* VSe5 (space group P-1): r²SCAN+rVV10 theoretical smallest valence-to-conduction band separation at the same k-point 0.85 eV